DFT-PBE run on Fe3 Ni2 Pt1 (C2/m, #12), +1% biaxial strain in the (001) plane finished: D(E) averaged from about 0.2 eV below to about 0.2 eV above EF = 0.622 states/eV per atom, spin polarisation near the Fermi level = -48.48 %, highest spin magnetic moment among all atomic sites = 2.759 Bohr magnetons, energy difference ΔE with respect to the unstrained lattice = 1.982 meV per atom, mean biaxial stress (tension positive) = 2.677 GPa
DFT-PBEsol run on Al4 As3 Bi1 (P3m1, #156) finished: cell volume per atom = 25 Å³ per atom
DFT-PBE run on S4 Sn1 Ta1, atomically thin sheet, +1.2% biaxial strain in its plane finished: D(E) averaged from about 0.2 eV below to about 0.2 eV above EF = 0.423 states/eV per atom, average in-plane stress (tensile positive) = 0.841 N/m
LAK run on Hf2 S6 Ti1 (C2/m, #12), +1% biaxial strain in the (001) plane finished: direction-averaged hole mass mh (harmonic mean) = 0.742 m0
DFT-PBE run on YSc6InN8 (C2/m), at 3 GPa finished: first-shell Sc bond distance (max.) = 2.322 Å, volumetric strain = -1.545 %
GW (G0W0 from PBE) run on Te1 Zn1, -1% biaxial strain in the (111) plane finished: calculated minimum vertical band gap = 1.995 eV; vs measured: unstrained Te1 Zn1 (cubic, F-43m): band gap = 2.26 eV (300 K)
DFT-PBEsol run on Ge1 O8 Ti3 (Pm, #6), -2% uniaxial strain along [010] finished: energy difference ΔE with respect to the unstrained lattice = 2.077 meV per atom, σ_uniaxial (tensile > 0) = -1.682 GPa
DFT-PBE run on ScY2AlO6 (P-6m2) finished: C33 = 239.0 GPa, C44 = 97.43 GPa, Poisson's ratio (Voigt–Reuss–Hill average) = 0.300, longitudinal sound speed in the polycrystalline material = 7.606 km/s, shear sound speed (polycrystalline) = 4.064 km/s, elastic-constant Debye temperature TD = 576.4 K